First-principles data

With LAK on r²SCAN geometries, we obtain for a Zn atom (neighbours O at 1.94, 1.95, 1.96 and 2.07 Å; nearest metal Ga at 2.63 Å; 4.95 Å from the defect) at an O vacancy holding one H (charge 0; as H on metal; the missing O was bonded to 2 In and 1 Ga; nearest metals Ga at 2.0 Å, In at 2.3 Å, In at 2.9 Å, Ga at 3.0 Å and In at 3.5 Å) in underdense amorphous InGaZnO4 of density 5.24 g/cm³ (remark: a learned potential made the glass; it may ionize in a larger cell; this form is never the stable one in HSE06) a local s spin magnetization inside the PAW sphere of 0.005 electrons, a p component of the local spin magnetization in the PAW sphere of 0.003 electrons and a d-projected spin population within the atomic PAW sphere of 0.009 electrons.